First-principles data

| crystal | method | interface energy [J/m²] |
|---|---|---|
| Mg/SiGe(001) stack | r²SCAN | 0.414 |